Simulation summary

Formula  Space group  Case  Theory  Remark  Result
RhF4* → RhF3* + F* on Rh(111)  -  -  harmonic transition-state theory on r2SCAN+rVV10//rev-vdW-DF2  the same calculation in rev-vdW-DF2 missed its lab check on barriers; the slab's lower magnetic state isn't used  log10(k1/s⁻¹), forward step, T = 200 °C 4.5; log10(k1/s⁻¹), forward step, T = 300 °C 6.0; log10(k1/s⁻¹), forward step, T = 400 °C 7.1; common logarithm of the rate constant of the back reaction in s⁻¹ per site, at 300 °C and unit coverages 8.2
acid hydrolysis of the Si–N bond in the silicon nitride cluster model SiF3-N(SiH3)2 by H3O⁺ in aqueous solution  -  3 additional explicit water molecules, 1 M etchant, associative mechanism  ωB97M-V/SMD//B3LYP-D4  this method missed its lab check; ωB97M-V's Si-N barriers are far below those from measured etch rates  gas-phase electronic energy component of the Gibbs free energy of activation at 25 °C 76.0 kJ/mol; continuum solvation contribution to ΔG‡ at 25 °C -78.2 kJ/mol; ΔZPE‡ at 25 °C 7.7 kJ/mol; thermal enthalpy correction to ΔG‡ (excluding ZPE) at 25 °C -8.5 kJ/mol; −TΔS‡ at 25 °C 73.8 kJ/mol
B3-type GaN with cation-site occupancies of 4.17% Ca and 4.17% Hf  -  fully relaxed, single Ga44Ca2Hf2N48 SQS  r2SCAN+rVV10  not checked against measurements  relative energy with respect to the wurtzite phase 34.2 meV per formula unit
amorphous SiO2 film surface with an areal OH density of 4.1/nm²  -  reaction O-[C4H12NSi]* + Ru(EtCp)(dmpd) → O-Ru(EtCp)* + [C4H12NSi]dmpd (Ru(EtCp)(dmpd) = (2,4-dimethylpentadienyl)(ethylcyclopentadienyl)ruthenium) at a full inhibitor layer of bis(dimethylamino)dimethylsilane (bound by SiMe2(NMe2)2 + H* → SiC4H12N* + C2H7N; 2.1 per nm²), lateral cell area: 1.45 nm²  rev-vdW-DF2//r2SCAN+rVV10  not checked against measurements; from a constrained structure, not a true saddle; one patch of a glass that a learned potential made; the slab has a lower form  ETS relative to the separated reactants 3.30 eV; ETS − EIS, with the adsorbed state as initial state (IS) 4.06 eV
clean RuAl(110)  -  Cl atom (bonded to Al and 2 Ru of the surface) of reacted AlMe2Cl (split into C2H6Al (on Ru) and Cl (on Al and Ru)), surface concentration Γ = 1.00 nm⁻²  r2SCAN+rVV10  other products may be lower  adsorbate–surface Cl–Al bond length 2.46 angstrom; shortest Cl(adsorbate)–Ru(surface) bond length 2.49 angstrom; longest Cl–Ru bond length to the surface 2.51 angstrom; vertical distance above the highest heavy atom of the adsorbate-free surface 1.9 angstrom
t-phase HfO2 (space group P42/nmc) with 9.38 cation% Ti  -  fully relaxed, single Hf29Ti3O64 SQS  DFT-LDA  the same calculation in r2SCAN+rVV10 missed its lab check; the tetragonal cell is distorted, and is tetragonal only on average  relative energy with respect to the ferroelectric Pca2_1 phase 45.7 meV per formula unit
polar orthorhombic (Pca21) ZrO2 with Y on 12.5% of the cation sites, Ti on 6.25% of the cation sites and compensating vacancies on 3.12% of the O sites  -  stress-free, one quasi-random Zr26Y4Ti2O62 cell  HSE06 hybrid DFT  not checked against measurements; the polar phase is strongly distorted  lattice parameter a 5.228 angstrom; unit-cell dimension along the b axis 5.101 angstrom; lattice constant c 5.109 angstrom
electron-impact polar dissociation of TeS gas to S⁻ + Te⁺  -  -  ωB97M-V//ωB97X-D3(BJ)  not checked against measurements  thermochemical threshold Eth(0 K) 10.03 eV
copper dialuminide  I4/mcm  Ru_Al  RPBE  not checked against measurements  formation energy relative to the most stable Ru site in the extreme Cu-rich limit, where a native defect has zero formation energy 0.56 eV; formation energy relative to the most stable Ru site in the extreme Al-rich limit, where a native defect has zero formation energy 1.69 eV; formation energy relative to the most stable Ru site, at the midpoint of the chemical potential range 1.13 eV
low-density amorphous InGaZnO4 (4.75 g/cm³)  -  In atom (bonded to 5 O; 3.70 Å from the defect) at an O vacancy holding one H (charge -1; as H on metal; the missing O was bonded to 1 In, 1 Ga and 1 Zn; nearest metals In at 1.7 Å, Zn at 1.8 Å, Ga at 2.3 Å, In at 3.7 Å and In at 4.2 Å)  r2SCAN meta-GGA  such values missed their lab check, which had only other elements; a learned potential made the glass; metals trap two of the electrons, and in HSE06 such forms are almost never as stable as charge +1; the sign means little, as η is near 1  ¹¹⁵In C_Q -208 MHz; electric-field-gradient (EFG) asymmetry η 0.90
gaseous Mo(NtBu)2  -  name: bis(tert-butylimido)molybdenum  binary-encounter-Bethe (BEB) theory on Hartree-Fock orbitals with an ωB97M-V threshold  not checked against measurements; Hartree-Fock's electronic state may differ from DFT's; a ground state's spin is unsure  kiz (Maxwellian, Te = 2 eV) 1.2e-15 m³/s; kiz (Maxwellian, Te = 3 eV) 7.2e-15 m³/s; kiz (Maxwellian, Te = 5 eV) 4.1e-14 m³/s; kiz (Maxwellian, Te = 10 eV) 2e-13 m³/s
the reaction SiBrCl* → SiBr* + Cl* on Si-terminated TiSi(210) (axes b < c < a)  -  -  RPBE//rev-vdW-DF2  -  Ea from the adsorbed reactant 0.18 eV
4H-silicon carbide  P6_3mc  Au_Si, at the h site of Si, total magnetic moment 2 μ_B for q = +1 and 3 μ_B for q = 0  DD-r2SCAN  such values missed their lab check  vertical optical emission energy, conduction band to defect, charge +1 before capture 2.68 eV; vertical optical ionization energy, electron to the conduction band, initial charge state 0 3.14 eV; vertical emission energy for radiative capture of a hole by the defect in charge state 0 0.36 eV; vertical absorption energy for exciting a valence band electron to the defect at charge +1 0.83 eV
InP (F-43m) at 6.25% C occupancy of the P site (1.2×10²¹ C atoms per cm³)  -  non-SOC calculation, ordered array of charge-neutral dopants, undoped r2SCAN+rVV10 cell parameters  LAK on r2SCAN geometries  not checked against measurements  hole Fermi energy (Ev − EF) with the acceptors replaced by host atoms and their holes compensated by jellium 0.256 eV
gaseous [VMe4]2  -  -  ωB97M(2)//PBE0-D3(BJ)  a ground state's spin is unsure  ET − ES 0.0 kJ/mol
the gas-phase dissociative ionization e⁻ + Rh(CO)(CNMe) → Rh(CNMe) + CO⁺ + 2 e⁻  -  CNMe: methyl isocyanide  B2GP-PLYP-D3(BJ)//ωB97X-D3(BJ)  not checked against measurements  thermochemical threshold Eth(0 K) 15.98 eV
MoO2(CH3C(O)CHC(CH2)O)(acac) adsorbed on Mo(321)  -  acac: acetylacetonate  rev-vdW-DF2  -  maximum C–O bond distance in the adsorbate 1.40 angstrom; length of the C–H bond in the adsorbed state 1.15 angstrom
decomposition NH2* → NH* + H* over Si-terminated PtSi(011), indexed with b < a < c  -  -  rev-vdW-DF2  not checked against measurements; the surface itself rearranges  ΔrE for separately adsorbed species 0.75 eV
non-crystalline Ga-Zn oxide of metal composition Ga:Zn = 2:1  -  Ga atom (neighbours O at 1.84, 1.85 and 1.90 Å; H at 1.63 Å; nearest metal Ga at 3.12 Å; 1.63 Å from the defect) at an O vacancy holding one H (charge 0; as H on metal; the missing O was bonded to 3 Ga; nearest metals Ga at 1.6 Å, Ga at 1.9 Å, Ga at 2.1 Å, Ga at 3.6 Å and Ga at 3.6 Å)  r2SCAN meta-GGA  not checked against measurements; a learned potential made the glass; this method's Ga and In couplings were 30 to 70% too small in two measured radicals; the isotropic part lacks core polarization; this form is never the stable one in HSE06  Fermi contact term of the ⁶⁹Ga nucleus 606 MHz; smallest-magnitude principal component of the ⁶⁹Ga HFC tensor 579 MHz; ⁶⁹Ga hyperfine principal value (intermediate in magnitude) 581 MHz; principal value of A(⁶⁹Ga) with the largest magnitude 660 MHz
amorphous Al2O3 film surface with an areal OH density of 7.2/nm²  -  (tert-butyl)phosphine adsorbed, lateral cell area: 1.11 nm²  transition-state theory on r2SCAN+rVV10  not checked against measurements; one patch of a glass that a learned potential made; the slab has a lower form  Arrhenius Ea for molecular desorption at 250 °C 0.81 eV; log10 of the pre-exponential factor for molecular desorption in s⁻¹ at 250 °C 17.1; log10 of the first-order rate constant for molecular desorption in s⁻¹ at 150 °C 7.4; log10 of the first-order rate constant for molecular desorption in s⁻¹ at 250 °C 9.3; log10 of the first-order rate constant for molecular desorption in s⁻¹ at 350 °C 10.6; log10 of the first-order rate constant for molecular desorption in s⁻¹ at 450 °C 11.4
Sb3 cluster adsorbed on monolayer WSe2  -  unreacted adsorbed state  r2SCAN+rVV10  this method missed its lab check  energy of the heaped or upright form less the flat-lying form 0.20 eV
gas-phase EI fragmentation AlHI2 + e⁻ → [AlHI]⁺ + I + 2e⁻  -  -  PBE0-D3(BJ)//ωB97X-D3(BJ)  not checked against measurements  thermochemical threshold Eth(0 K) 10.65 eV
amorphous In-Ga-Zn oxide (In:Ga:Zn = 3:1:2)  -  O atom (bonded to 1 Ga and 3 Zn; 3.49 Å from the defect) at interstitial H (charge -1; as H on metal; nearest metals Zn at 1.7 Å, In at 2.0 Å, Ga at 2.9 Å, Zn at 2.9 Å and Zn at 3.2 Å)  r2SCAN meta-GGA  not checked against measurements; a learned potential made the glass; usually not the lowest form at this charge; without the cell's charged background, about 0.2 eV higher per unit of positive charge; with the core hole its sign may differ  initial-state O 1s core-level binding energy shift relative to the O average in the defect-free film -0.24 eV; defect-induced initial-state shift in the O 1s binding energy of the same atom -0.02 eV
bixbyite In2O3  Ia-3  Be on In's site, charge -1, on the In site with 6 O at 2.13 to 2.23 Å, atom: O with 1 Be at 1.62 Å and 3 In at 2.22 to 2.31 Å, 1.6 Å from the defect  r2SCAN ΔSCF  such values missed their lab check  O 1s BE shift vs. pristine crystal -0.26 eV; initial-state contribution to the O 1s core-level shift relative to the perfect crystal -0.46 eV; final-state term of the O 1s CLS (referenced to the defect-free bulk) 0.20 eV
O vacancy near the interface of a HfO2 and SiO2 bilayer on Si(110), HfO2 outermost  -  2.2 Å into the amorphous SiO2 from interface 2, the first interface of SiO2 with HfO2, at a site bonded to 1 Hf + 1 Si  HSE06 hybrid DFT  one site in one model; one charge is only metastable; this method missed its lab check; includes rebonding  vertical charge transition level above the Si VBM (charge +1 → 0) 0.63 eV; energy gained by relaxing the defect in charge state 0 from the geometry of charge state +1 1.25 eV; mass-weighted distortion ΔQ (+1/0) 6.0 amu^½ Å
removal of OAc from gaseous Ru(OAc)2 to leave Ru(OAc)  -  -  r2SCAN-D4//ωB97X-D3(BJ)  not checked against measurements  energy required to break the bond at T = 0 K 4.47 eV
monoclinic HfO2  P21/c  C on O's site next to Si on Hf's site, charge +3, spin 1/2, on the O site with 3 Hf at a mean 2.08 Å, about C1 symmetry, nucleus: Hf with 6 O at 2.02 to 2.23 Å and 1 C at 2.71 Å, 2.71 Å from the atom with the most spin  DD-PBE0 on HSE06 geometries  the isotropic part lacks core polarization  A_iso(¹⁷⁷Hf) -14.2 MHz; ¹⁷⁷Hf anisotropic hyperfine parameter b (A∥ = a + 2b) 4.66 MHz
CH3OH* → CH2OH* + H* on the Mo/N-terminated β-Mo2N(001) surface  -  -  optB88-vdW//rev-vdW-DF2  not checked against measurements; the program warned about an electronic state  ΔrE for separately adsorbed species -0.11 eV
gas-phase reaction Ni(CO)3(CNMe) → Ni(CO)3 + CNMe  -  CNMe: methyl isocyanide  a collision-limit estimate on CCSD(T)//PBE0-D3(BJ)  not checked against measurements  maximum possible log10 k∞ at 200 °C, k∞ in s⁻¹ 1.7; maximum possible log10 k∞ at 300 °C, k∞ in s⁻¹ 4.4; maximum possible log10 k∞ at 400 °C, k∞ in s⁻¹ 6.3
gas-phase reaction GeCl3(NHtBu) → GeCl3 + NHtBu  -  -  CCSD(T)//PBE0-D3(BJ)  not checked against measurements  bond dissociation enthalpy (BDE) at 298 K 341.9 kJ/mol
wurtzite Zn0.67Mg0.33O:Ce with 4.17% cation-site substitution and 4.17% of cation sites vacant for charge compensation  -  fully relaxed, single Zn28Mg16Ce2O48 SQS  DFT (PBEsol)  not checked against measurements  thickness-mode electromechanical coupling coefficient kt² 10.6 %
AlBr2I* → AlBrI* + Br* on the Al-terminated Al3Ti(110) surface  -  -  rev-vdW-DF2  this method puts whole depositions too far uphill  ΔrE for separately adsorbed species 0.05 eV